1. tetragonal ScTiHf<sub>2</sub>Pd<sub>12</sub> (No. 139): SCAN density of states within about 0.4 eV of the Fermi level 0.172 states/eV per atom
2. rhombohedral Mg<sub>4</sub>Rh<sub>3</sub>Ni (No. 166): PBEsol density of states within about 0.4 eV of the Fermi level 0.644 states/eV per atom
3. hexagonal Nb<sub>4</sub>ZnAlC<sub>2</sub> (No. 187), tungsten incorporated on the niobium sublattice (site 1 of 2), 1/16 substitution: r2SCAN+SOC density of states within about 0.4 eV of the Fermi level 0.437 states/eV per atom
4. rhombohedral TaV<sub>2</sub>C<sub>2</sub> (No. 166): PBEsol density of states within about 0.4 eV of the Fermi level 0.536 states/eV per atom
5. hexagonal TiCu<sub>2</sub> (No. 191), niobium incorporated on the titanium sublattice, 1/9 substitution: LDA density of states within about 0.4 eV of the Fermi level 0.668 states/eV per atom
6. monoclinic Ir<sub>2</sub>Al<sub>8</sub>Ge (No. 12), tin incorporated on the aluminum sublattice (15-fold site), x_Sn = 4.17%: r2SCAN+SOC density of states within about 0.4 eV of the Fermi level 0.211 states/eV per atom
7. rhombohedral Ca<sub>3</sub>Cu<sub>4</sub> (No. 148), gold incorporated on the copper sublattice (site 1 of 3), 1/16 substitution: HSEsol density of states within about 0.4 eV of the Fermi level 0.368 states/eV per atom
8. tetragonal Mo<sub>4</sub>Al<sub>3</sub> (No. 139): r2SCAN+SOC density of states within about 0.4 eV of the Fermi level 0.494 states/eV per atom
9. rhombohedral TiHf<sub>2</sub>NbC<sub>4</sub> (No. 160): OFR2 density of states within about 0.4 eV of the Fermi level 0.227 states/eV per atom
10. LaIr6Sn4 (P-6m2), neutral Sn vacancy (9-fold site), 33-atom cell: HISS density of states within about 0.4 eV of the Fermi level 0.402 states/eV per atom
11. Au6AgSn (P-6m2), neutral Ag-on-Au antisite (site 2 of 2), 24-atom cell: HSE06 (remark: doubtful) density of states within about 0.4 eV of the Fermi level 0.229 states/eV per atom
12. tetragonal Zr<sub>2</sub>Ti<sub>5</sub>N<sub>7</sub> (No. 139), tungsten incorporated on the titanium sublattice (site 3 of 3), x_W = 20%: r2SCAN+SOC density of states within about 0.4 eV of the Fermi level 0.443 states/eV per atom
13. orthorhombic ordered YAs<sub>0.75</sub>Sb<sub>0.25</sub> (No. 65), neutral yttrium monovacancy (next to 4 As and 2 Sb), cell size N<sub>atoms</sub> = 32: PBEsol density of states within about 0.4 eV of the Fermi level 0.301 states/eV per atom
14. TaTi2SiC4 (P3m1), N substituting for C (next to 3 Si and 1 Ta), 1 in 16: r2SCAN+rVV10 density of states within about 0.4 eV of the Fermi level 0.215 states/eV per atom
15. hexagonal VRh<sub>3</sub> (No. 194): LDA density of states within about 0.4 eV of the Fermi level 0.767 states/eV per atom
16. Ru2Al3 (I4/mmm), Pt substituting for Al (next to 6 Al and 8 Ru), 1 in 15: r2SCAN-L density of states within about 0.4 eV of the Fermi level 0.270 states/eV per atom
17. Hf2MoPd (Fm-3m), neutral Pd-on-Mo antisite, 32-atom cell: HSE06 density of states within about 0.4 eV of the Fermi level 0.476 states/eV per atom
18. tetragonal TiAl<sub>3</sub> (No. 139), bismuth incorporated on the titanium sublattice (site 2 of 2), x_Bi = 12.5%: HSE06 density of states within about 0.4 eV of the Fermi level 0.297 states/eV per atom
19. Fe3ZnC (Pm-3m): MS1 density of states within about 0.4 eV of the Fermi level 0.831 states/eV per atom, spin polarisation near the Fermi level -32.99 %, largest spin moment on one atom 2.221 μB
20. ScRu6P4 (P-6m2), neutral P vacancy (6-fold site), 33-atom cell: PBEsol density of states within about 0.4 eV of the Fermi level 0.595 states/eV per atom
21. cubic ZrAuZn<sub>2</sub> (No. 216): PBEsol density of states within about 0.4 eV of the Fermi level 0.339 states/eV per atom
22. orthorhombic Ca<sub>2</sub>Rh<sub>4</sub>AlSi<sub>3</sub> (No. 21): MS-PBEl density of states within about 0.4 eV of the Fermi level 0.426 states/eV per atom
23. trigonal In<sub>4</sub>N<sub>3</sub>P (No. 156), neutral nitrogen monovacancy (site 3 of 3), cell size N<sub>atoms</sub> = 32: r2SCAN+SOC density of states within about 0.4 eV of the Fermi level 0.137 states/eV per atom
24. trigonal HfTiP (No. 157), neutral phosphorus monovacancy (next to 6 Hf and 3 Ti), cell size N<sub>atoms</sub> = 27: optB88-vdW density of states within about 0.4 eV of the Fermi level 0.729 states/eV per atom
25. cubic Mg<sub>4</sub>Rh<sub>7</sub>As<sub>6</sub> (No. 229), zinc incorporated on the magnesium sublattice, 1/8 substitution: r²SCAN density of states within about 0.4 eV of the Fermi level 0.337 states/eV per atom
26. AlB2-type VB<sub>2</sub>, tungsten incorporated on the vanadium sublattice, x_W = 12.5%: optB88-vdW density of states within about 0.4 eV of the Fermi level 0.408 states/eV per atom
27. TaNiTe2 (Pmna): rVV10 density of states within about 0.4 eV of the Fermi level 0.488 states/eV per atom
28. tetragonal Ca<sub>2</sub>Pt<sub>3</sub>PdAl<sub>4</sub> (No. 115), neutral calcium on the aluminum site (site 3 of 3), cell size N<sub>atoms</sub> = 30: r²SCAN density of states within about 0.4 eV of the Fermi level 0.418 states/eV per atom
29. hexagonal Ta<sub>2</sub>MoN<sub>3</sub> (No. 189): LAK density of states within about 0.4 eV of the Fermi level 0.523 states/eV per atom
30. CaRuRhC2 (I-4m2), Ag substituting for Ru, 1 in 5: LDA density of states within about 0.4 eV of the Fermi level 0.311 states/eV per atom
31. LaNiO2 (P4/mmm), Sn substituting for Ni, 1 in 8: HSE06 density of states within about 0.4 eV of the Fermi level 0.057 states/eV per atom, spin polarisation near the Fermi level -91.12 %, net spin moment of the cell 2 μB, largest spin moment on one atom 1.318 μB
32. monoclinic CaRhFeAsP (No. 5): r²SCAN (remark: doubtful: it relaxed to a cell whose proportions differ from the given one's by over 8%) density of states within about 0.4 eV of the Fermi level 0.435 states/eV per atom, energy of mixing from CaRhFeP2 and CaRhFeAs2 in the I-4m2 structure -4.463 meV/atom